{"formula": "rutile tin dioxide", "case": "(100) surface, 11.9 Å slab", "xc": "RPBE", "calculated VBM–CBM gap [eV]": 0.83, "experiment": "bulk SnO2 (P42/mnm): band gap = 3.6 eV (bulk)"}
{"formula": "AgAl", "sg": "P-6m2", "case": "Pd_Ag defect, doped with 12.5% palladium", "xc": "DFT-r2SCAN", "near-Fermi-level density of states (DOS, window half-width ≈ 0.4 eV) [states/eV per atom]": 0.244}